First-principles data

* interstitial Y in Si-rich a-SiN:H (13 at.% H), q = +1 e, Fermi level in mid-gap, arithmetic mean over the global-minimum sites of the cells: PBEsol on r²SCAN geometries (remark: not checked against measurements; the glass is a bond-switching model) incorporation energy with respect to bulk Y -1.28 eV, solution energy with a gas-phase Y atom as reference -5.89 eV
* one excess Sc atom in hydrogenated a-SiN at 20 at.% H, in the 0 charge state, mean over the most stable site of each cell: DD-PBE0 on r²SCAN geometries (remark: not checked against measurements; the glass is a bond-switching model; the guest binds to a flaw of the glass in some cells) solution energy with a gas-phase Sc atom as reference -4.35 eV
* orthorhombic Ni2Si (Pnma), In-on-Ni substitution, lowest-energy inequivalent site: r²SCAN (remark: not checked against measurements) defect formation energy of dissolved In, chemical potentials fixed by bulk In and bulk Ni 3.02 eV
* tetragonal Ta4N3 (I4/mmm), Be interstitial, defect rock salt, vacancies ordered: r²SCAN (remark: not checked against measurements; the ideal crystal is unstable in this method) heat of solution of Be from bulk beryllium 1.33 eV